First-principles data

* MnF3 in C2/c, element: Li: r2SCAN+U mean potential for lithium intercalation 4.08 V, theoretical specific capacity for lithium insertion 116 mAh/g
* Ni2Co3O8 in R-3m, element: Li: r2SCAN+U mean potential for lithium intercalation 4.31 V, theoretical specific capacity for lithium insertion 62 mAh/g